Calculated properties

| Compound | Space group | Theory | Remark | CBM effective mass [m₀] |
|---|---|---|---|---|
| monoclinic MnO$_{4}$Pt | C2/m | rev-vdW-DF2 | doubtful | 1.70 |
| NaAlSe2 | P-3m1 | DFT-HSE06 | - | 0.39 |